Formula; Space group; System; Theory; Remark; ⁶⁷Zn principal hyperfine coupling constant (smallest in magnitude) [MHz]; ⁶⁷Zn HFC tensor eigenvalue of intermediate magnitude [MHz]; Largest-magnitude principal value of the ⁶⁷Zn hyperfine tensor [MHz]
wurtzite ZnO; P63mc; Fe on Zn's site, charge +1, spin 5/2, about C3v symmetry, nucleus: Zn with 4 O at 1.95 to 2.03 Å, 3.26 Å from the atom with the most spin, mean of 9 alike; HSE06; the isotropic part lacks core polarization; 0.12; 0.33; 0.81